First-principles data

When one CO2 molecule in densified amorphous SiO2 (at one cell's lowest site, centred 2.01 Å from the nearest atom of the undisturbed glass, closest contact C to O 2.47 Å, at rest) is calculated with r2SCAN+rVV10 (remark: the glass is a bond-switching model), the net Bader charge on the molecule is -0.04 e, the r_max (longest bond in the molecule) is 1.172 Å, the largest single-atom displacement of the glass network is 0.45 Å and the strain energy of the glass network is 0.26 eV. When one triplet O2 molecule in OSG (SiCOH) with one methyl group per Si atom (modeled as Si22C22O33H66) (at one cell's bottleneck, centred 1.19 Å from the nearest atom of the undisturbed glass, closest contact O to H 2.53 Å, at the transition state) is calculated with r2SCAN+rVV10 (remark: the glass is a bond-switching model; the search can miss sites where the gas takes an electron or reacts; what the saddle joins is unconfirmed; one of the path's saddles is unconfirmed, so the barrier may be too low; the top is approximate, as no saddle converged), the net Bader charge on the molecule is -0.02 e, the guest-to-free-molecule spin moment ratio is 0.99, the bond length of the molecule is 1.225 Å, the largest single-atom displacement of the glass network is 2.28 Å and the strain energy of the glass network is 0.29 eV. When one H2O molecule in hydrogenated amorphous silicon-carbon alloy (a-SiC:H) with 42 at.% H (model composition Si40C44H60) (at one cell's bottleneck, centred 1.59 Å from the nearest atom of the undisturbed glass, closest contact H to H 1.77 Å, at the transition state) is calculated with r2SCAN+rVV10 (remark: the glass is a bond-switching model; what the saddle joins is unconfirmed; the barrier is only a lower bound for its path; a lower path may be missing), the net Bader charge on the molecule is -0.03 e, the r_max (longest bond in the molecule) is 0.970 Å, the largest single-atom displacement of the glass network is 0.71 Å and the strain energy of the glass network is 0.36 eV. We ran r2SCAN+rVV10 on one HF molecule in hydrogenated amorphous silicon carbonitride (SiCN:H) with 39% H (modelled as Si36N22C28H54) (at one cell's bottleneck, centred 1.91 Å from the nearest atom of the undisturbed glass, closest contact H to H 1.88 Å, at the transition state) (remark: the glass is a bond-switching model; for the intact gas, which may also react with the glass) and found that its net Bader charge on the molecule is -0.02 e, its bond length of the molecule is 0.937 Å, its largest single-atom displacement of the glass network is 0.37 Å and its strain energy of the glass network is 0.06 eV. When one NO molecule in methyl-terminated OSG (SiCOH) with Me/Si ≈ 0.33 (Si30C10O55H30 cell) (at one cell's bottleneck, centred 2.06 Å from the nearest atom of the undisturbed glass, closest contact N to H 2.42 Å, at the transition state) is calculated with r2SCAN+rVV10 (remark: the glass is a bond-switching model; the search can miss sites where the gas takes an electron or reacts; the gas only turns or shifts at the saddle; the top is approximate, as no saddle converged), the net Bader charge on the molecule is -0.03 e, the guest-to-free-molecule spin moment ratio is 0.97, the bond length of the molecule is 1.166 Å, the largest single-atom displacement of the glass network is 0.86 Å and the strain energy of the glass network is 0.17 eV. We ran r2SCAN+rVV10 on one NH3 molecule in amorphous SiOCN network in which 11% of the atoms are hydrogen (simulation cell Si40O40N18C10H14) (at one cell's bottleneck, in a ring of 10 Si, 4 C and 6 O atoms, centred 1.13 Å from the nearest atom of the undisturbed glass, closest contact H to H 1.95 Å, at the transition state) (remark: the glass is a bond-switching model) and found that its net Bader charge on the molecule is 0.02 e, its r_max (longest bond in the molecule) is 1.019 Å, its largest single-atom displacement of the glass network is 1.54 Å and its strain energy of the glass network is 0.61 eV. When one NO molecule in BPSG dielectric containing three boron and two phosphorus atoms per 14 silicon atoms (represented by Si28B6P4O75) (at one cell's lowest site, centred 2.76 Å from the nearest atom of the undisturbed glass, closest contact N to O 2.68 Å, at rest) is calculated with r2SCAN+rVV10 (remark: the glass is a bond-switching model; the search can miss sites where the gas takes an electron or reacts), the net Bader charge on the molecule is -0.03 e, the guest-to-free-molecule spin moment ratio is 0.97, the bond length of the molecule is 1.167 Å, the largest single-atom displacement of the glass network is 1.05 Å, the strain energy of the glass network is 0.04 eV and the locked-in strain energy following removal of the guest species is 0.04 eV. We ran r2SCAN+rVV10 on one H2 molecule in organosilicate glass (SiCOH) with CH2 as a quarter of its bridges (modelled as Si32C16O48H32) (at one cell's lowest site, centred 2.91 Å from the nearest atom of the undisturbed glass, closest contact H to H 2.79 Å, at rest) (remark: the glass is a bond-switching model) and found that its net Bader charge on the molecule is 0.00 e, its bond length of the molecule is 0.748 Å, its largest single-atom displacement of the glass network is 0.04 Å and its strain energy of the glass network is 0.00 eV. We ran r2SCAN+rVV10 on one HCl molecule in amorphous-phase Si4O5N2 (at one cell's bottleneck, in a ring of 8 Si, 4 N and 4 O atoms, centred 1.86 Å from the nearest atom of the undisturbed glass, closest contact H to O 2.03 Å, at the transition state) (remark: a learned potential made the glass; for the intact gas, which may also react with the glass) and found that its net Bader charge on the molecule is 0.00 e, its bond length of the molecule is 1.283 Å, its largest single-atom displacement of the glass network is 0.72 Å and its strain energy of the glass network is 1.68 eV. We ran r2SCAN+rVV10 on one H2O molecule in a-C:H with 36 at.% H (modeled as C96H54) (at one cell's bottleneck, in a ring of 17 C atoms, centred 1.56 Å from the nearest atom of the undisturbed glass, closest contact O to H 1.92 Å, at the transition state) (remark: the glass is a bond-switching model; for the intact gas, which may also react with the glass) and found that its net Bader charge on the molecule is -0.03 e, its r_max (longest bond in the molecule) is 0.975 Å, its largest single-atom displacement of the glass network is 0.58 Å and its strain energy of the glass network is 0.52 eV. We ran r2SCAN+rVV10 on one NH3 molecule in hydrogenated amorphous silicon, with 10% H (modelled as H12Si108) (at one cell's bottleneck, centred 1.01 Å from the nearest atom of the undisturbed glass, closest contact N to Si 1.89 Å, at the transition state) (remark: a learned potential made the glass; bonds of the glass change; for the intact gas, which may also react with the glass; the gas only turns or shifts at the saddle; the barrier is only a lower bound for its path; a lower path may be missing; the top is approximate, as no saddle converged) and found that its net Bader charge on the molecule is -0.11 e, its r_max (longest bond in the molecule) is 1.045 Å, its largest single-atom displacement of the glass network is 2.63 Å, its strain energy of the glass network is 5.65 eV and its locked-in strain energy following removal of the guest species is 0.65 eV. We ran r2SCAN+rVV10 on one HCl molecule in porous organosilicate glass (SiCOH) with two methyl groups to three Si (modelled as Si27C18O45H54) (at one cell's lowest site, centred 2.9 Å from the nearest atom of the undisturbed glass, closest contact H to O 1.89 Å, at rest) (remark: the glass is a bond-switching model) and found that its net Bader charge on the molecule is -0.02 e, its bond length of the molecule is 1.298 Å, its largest single-atom displacement of the glass network is 0.11 Å and its strain energy of the glass network is 0.02 eV.